Simulation summary

crystal, space group, functional, logarithmic derivative of the magnetic moment with respect to volume, bulk modulus B [GPa]
Cr2VGe, "Ama2, orthorhombic", r²SCAN, 7.11, 115
MnZr2Sc, "I4/mmm, tetragonal", r²SCAN, 0.58, 73.8
Fe3CoGa, Cm, r²SCAN, 0.57, 167
MoNbTa2S8, "Pmm2, orthorhombic", r2SCAN+rVV10, 0.50, 39.9
RuPdSrO6, "P312, trigonal", r²SCAN, 0.05, 90.4
RuCa3O6, "R-3, rhombohedral", r²SCAN, 0.06, 115
Ta2VSe4S2, R3m, r2SCAN+rVV10, 0.74, 38.5
Mn3Fe, Pmm2, r²SCAN, 0.62, 90.2
Fe3As, "Pm-3m, cubic", r²SCAN, 0.45, 155
FePdAgAu, P4mm, r²SCAN, 0.24, 144
Al2Ir2Fe2MnTi, "C2, monoclinic", r²SCAN, 1.72, 163
W2NaO2Br6, "Imm2, orthorhombic", r2SCAN+U+rVV10, 0.13, 21.6
CoFeGe4, "Cmmm, orthorhombic", r²SCAN, 1.77, 116
Pt5Pd2Fe, "I4/mmm, tetragonal", r²SCAN, 1.06, 231
PdIr2Cr, "R-3m, rhombohedral", r²SCAN, 1.66, 252
LiYMo3O8, P3m1, r2SCAN+U, 0.87, 121